Calculated properties

NiSrSi2 (Cmcm)
functional: GGA-PBEsol
density of states within about 0.2 eV of the Fermi level: 0.468 states/eV per atom

Ag8ZrHf (C2/m), +2.4% strain applied along the [100] axis
functional: r²SCAN+SOC
density of states within about 0.2 eV of the Fermi level: 0.410 states/eV per atom